Simulation summary

With r2SCAN on HSE06 geometries, we obtain for beryllium replacing aluminum (BeAl) in corundum (Al2O3) (charge +1, spin 1, about C1 symmetry, nucleus: O with 4 Al at 1.88 to 2.02 Å, 2.45 Å from the atom with the most spin) a ¹⁷O quadrupole coupling constant of -1.18 MHz and a spin-up minus spin-down electron count in the atom's Voronoi cell of 0.167 electrons. With HSE06-D3(BJ)//r2SCAN+rVV10, we obtain for the reaction Pd* + 2 Cl* + CF3COOH(g) → Pd vacancy + PdCl(CF3COO)(g) + HCl(g) at a top Pd atom (originally bonded to 4 Cl) on α-PdCl2, (110) surface (lateral cell area of 1.55 nm²) (remark: r2SCAN+rVV10 missed its lab check on which materials etch) an overall energy of reaction per atom etched of 5.81 eV. Calculations on hydrogen interstitial in melt-quenched amorphous InGaZnO4 (3 K/ps) with HISS + transition-state theory with r2SCAN prefactors (remark: a learned potential made the glass; the activation energy is too high, to judge by measurements) yield a standard deviation over samples of E_a for defect diffusion, charge state +1, T from 100 to 400 °C of 0.16 eV. Calculations on Na solute atom at the [001] symmetric tilt Σ5 (310) grain boundary in face-centred cubic Cu (one impurity atom per 0.81 nm²) with DFT-PBEsol (remark: only its sign in r2SCAN was checked against measurements) yield a Rice-Wang ΔW_sep per solute, most favorable free-surface site on either side of the fracture (< 0 embrittling) of -1.58 eV. Calculations on F2 adsorbed on single-layer WS2 without a substrate (intact molecule, surface coverage 0.72 nm^-2) with r2SCAN+rVV10 (remark: at best metastable, as a reacted form is lower in r2SCAN+rVV10) yield an energy cost of deforming the surface to its adsorbed geometry of 0.00 eV, an adsorbate deformation energy of 0.00 eV, an interaction energy between the deformed adsorbate and the deformed surface of -0.12 eV, a nonlocal vdW term of the adsorption energy of -0.08 eV, a zero-point vibrational energy difference upon adsorption of 0.01 eV and a highest harmonic wavenumber of the adsorbate of 985 1/cm. Calculations on the complex formed by a phosphorus antisite on the indium site and beryllium replacing indium (PIn–BeIn) in zinc-blende InP [F-43m] (minimum-energy configuration at every charge state) with DFT-HSE06 yield a lowest principal value of the elastic dipole tensor for q = +1, E_F = E_VBM (positive = expansive) of -17.5 eV, a middle principal elastic dipole moment at charge +1, Fermi level at VBM (sign convention: positive expands the crystal) of -17.2 eV and a maximum eigenvalue of the elastic dipole tensor P_ij for q = +1 and E_F = E_VBM (positive = expansive) of -16.0 eV. Calculations on Ta_Si at the Si core of the Frank partial bounding an intrinsic stacking fault in SiC [P6_3mc] (4H, 1/4[0001] Burgers vector, ⟨11-20⟩ line, (0001) fault, lowest core configuration found, one defect per 12.3 Å of dislocation line) with HSE06 on r2SCAN geometries (remark: not checked against measurements) yield a most stable charge state at the dislocation core with the Fermi level at mid-gap of 1 e, a most stable charge state in the bulk with the Fermi level at mid-gap of 1 e, a (+1/0) transition level above the bulk valence band maximum for the defect at the dislocation core of 1.96 eV, a (0/-1) transition level above the bulk valence band maximum for the defect at the dislocation core of 2.03 eV, an ε(+1/0) − E_VBM in the bulk of 2.51 eV and an ε(0/-1) − E_VBM in the bulk of 3.13 eV. With RPBE//rev-vdW-DF2, we obtain for CH2OH(ads) on Ir(211) at a preadsorbed hfac coverage of 1.6 nm⁻² (1.82 nm² cell, hfac: hexafluoroacetylacetonate) (remark: the same calculation in rev-vdW-DF2 missed its lab check on clean surfaces) a formation energy (gas-phase references: CH4, H2O, H2) of 0.68 eV.